Computed values

formula	space group	system	functional	remark	result
LaAgO3	Pm-3m	-	WC	-	density of states within about 0.2 eV of the Fermi energy 0.173 states/eV per atom
Ti2CN	C2/m, #12	under uniaxial strain of +1.5% in the [100] direction	r²SCAN	-	density of states within about 0.2 eV of the Fermi energy 0.317 states/eV per atom; strain-induced change in total energy 3.251 meV/atom; axial stress under uniaxial loading (tensile positive) 7.274 GPa
Sc5Sb4Se	I4/m, #87	-	WC	-	density of states within about 0.2 eV of the Fermi energy 0.281 states/eV per atom
La2Rh4FeAs3	P-4m2, #115	-	HSE	-	density of states within about 0.2 eV of the Fermi energy 0.323 states/eV per atom; degree of spin polarisation around E_F -34.57 %; highest spin moment of any atom 3.348 μ_B
LaAuAl	P-6m2, #187	-	rev-vdW-DF2	-	density of states within about 0.2 eV of the Fermi energy 0.943 states/eV per atom; mean Fermi velocity ⟨v_F⟩ 3.317 10⁵ m/s
Cs3O4F	I4/mmm, #139	-	GGA-PBEsol	-	density of states within about 0.2 eV of the Fermi energy 1.480 states/eV per atom
CoNiFeCu	Pmm2, #25	+3% isotropic strain within the (001) plane	r²SCAN	-	density of states within about 0.2 eV of the Fermi energy 0.736 states/eV per atom; degree of spin polarisation around E_F -61.07 %; highest spin moment of any atom 2.952 μ_B
Nb2Co3Al3	P4mm	-	r²SCAN	-	density of states within about 0.2 eV of the Fermi energy 0.676 states/eV per atom
TiAu4	I4/m	+1.5% uniaxial strain along [110]	HSE12	-	density of states within about 0.2 eV of the Fermi energy 0.232 states/eV per atom; strain-induced change in total energy 0.901 meV/atom; axial stress under uniaxial loading (tensile positive) 1.128 GPa
Zr2TaMn3	P4/mmm, #123	-	GGA-PBEsol	-	density of states within about 0.2 eV of the Fermi energy 0.986 states/eV per atom; highest spin moment of any atom 0.001 μ_B
Ta5Ru	Cmmm, #65	under +4.5% shear between [010] and [100]	r²SCAN	-	density of states within about 0.2 eV of the Fermi energy 0.713 states/eV per atom; strain-induced change in total energy 6.956 meV/atom; stress in shear 3.189 GPa
BaZn2Bi2	I4/mmm, #139	-	revTPSS	-	density of states within about 0.2 eV of the Fermi energy 0.259 states/eV per atom
SnAu2SbBi2	Cm, #8	P = 4 GPa	HSE	doubtful: it relaxed to a cell whose proportions differ from the given one's by over 8%	density of states within about 0.2 eV of the Fermi energy 0.290 states/eV per atom
ScCuPb	P-62m	-	WC	-	density of states within about 0.2 eV of the Fermi energy 0.205 states/eV per atom
Ta3Ru4Zn	R-3m, #166	-	LDA (VWN)	-	density of states within about 0.2 eV of the Fermi energy 0.578 states/eV per atom
MnPSiO	Pmc2_1, #26	-	LDA	-	density of states within about 0.2 eV of the Fermi energy 0.360 states/eV per atom; degree of spin polarisation around E_F -37.98 %; highest spin moment of any atom 3.369 μ_B